Simulation summary

With r2SCAN+rVV10, we obtain for Lu2NiSn6 in Cmmm (no spin) a mass per unit volume of 9.00 g/cm³, a cohesive energy (E_coh) of 4.32 eV per atom and a density of states at the Fermi level of 0.304 per eV per atom.